According to HSE06 hybrid DFT, a vacancy–oxygen defect pair (V(Si)–O(C)) in 4H-silicon carbide (4H polytype, charge -1, spin 1/2, on the hexagonal site of C and the quasi-cubic site of Si, about C1 symmetry, nucleus: C with 3 Si at 1.78 to 1.80 Å, 3.33 Å from the atom with the most spin) has a principal ¹³C hyperfine coupling constant of smallest magnitude of 15.6 MHz, a principal ¹³C hyperfine coupling constant of intermediate magnitude of 15.8 MHz, a largest-magnitude principal component of the carbon-13 HFC tensor of 29.2 MHz and a part of the ¹³C hyperfine constant a_iso due to core-electron spin polarization of -4.57 MHz.
According to HSE06 hybrid DFT, an oxygen-vacancy complex (V(C)–O(C)) in diamond (carbon) (charge -2, spin 1, about Cs symmetry, nucleus: C with 3 C at 1.49 to 1.50 Å, 2.69 Å from the atom with the most spin, mean of 2 alike) has a principal ¹³C hyperfine coupling constant of smallest magnitude of 111 MHz, a principal ¹³C hyperfine coupling constant of intermediate magnitude of 111 MHz, a largest-magnitude principal component of the carbon-13 HFC tensor of 192 MHz and a part of the ¹³C hyperfine constant a_iso due to core-electron spin polarization of -29.6 MHz.